First-principles data

compound  system  functional  result
polar Pca2₁ ZrO2 containing La on 6.25% of cation sites together with compensating O-site vacancies on 1.56% of O sites  (111) film, -3% epitaxial strain, one Zr30La2O63 SQS supercell  r2SCAN+rVV10  Born effective charge Z* of La (average) 4.34 e; Born effective charge Z* of Zr (average) 5.35 e; Born effective charge Z* of O (average) -2.69 e
monoclinic (P21/c) HfO2 with La on 12.5% of the cation sites and compensating vacancies on 3.12% of the O sites, with the dopants clustered on neighbouring sites  Hf28La4O62 cell at its equilibrium lattice parameters  r2SCAN+rVV10  Born effective charge Z* of La (average) 4.25 e; Born effective charge Z* of Hf (average) 5.10 e; Born effective charge Z* of O (average) -2.58 e
polar Pca2₁ Hf0.5Zr0.5O2 containing La on 6.25% of cation sites together with compensating O-site vacancies on 1.56% of O sites  (001) film, -1% epitaxial strain, one Hf15Zr15La2O63 SQS supercell  r2SCAN+rVV10  Born effective charge Z* of La (average) 4.32 e; Born effective charge Z* of Hf (average) 5.23 e; Born effective charge Z* of Zr (average) 5.30 e; Born effective charge Z* of O (average) -2.64 e
La-doped m-ZrO2 (P21/c, 12.5% cation substitution, 3.12% of O sites vacant for charge compensation, dopants filling successive cation planes normal to the polar-phase c axis)  Zr28La4O62 cell at its equilibrium lattice parameters  r2SCAN+rVV10  Born effective charge Z* of La (average) 4.32 e; Born effective charge Z* of Zr (average) 5.27 e; Born effective charge Z* of O (average) -2.66 e